Calculated properties

4H-silicon carbide, Ta_C, 4H, C(k) site, q = +2, 1 unpaired e⁻, off-center Ta by hybrid DFT (HSE06) (remark: from a small supercell, whose images affect the defect strongly) -> interatomic distance between Ta and the closest of the carbon atoms neighboring it or its unrelaxed position 2.29 Å, k_stretch(Ta–C) for the C closest to Ta among those adjacent to it or to its initial site 8.6 eV/Å², Ta–Si distance for the 2 nearest Si atoms among the neighbors of Ta and of its initial site 2.33 Å, longitudinal force constant between Ta and each of the 2 nearest Si atoms neighboring it or its starting site 17.4 eV/Å², Ta–Si distance for the 3rd nearest Si atom among the neighbors of Ta and of its initial site 2.36 Å, stretching constant k(Ta–Si) for the 3rd nearest Si among atoms neighboring Ta or its starting site 12.8 eV/Å²